First-principles data

r²SCAN predicts that Bi at the Σ19 (331)[1-10] symmetric tilt grain boundary in fcc Cu (substituting for Cu 3.3 Å from the boundary plane, one solute atom per 1.11 nm²) (remark: this method missed its lab check) has a segregation energy from substitutional solution in bulk copper (negative when the solute is bound) of -0.29 eV.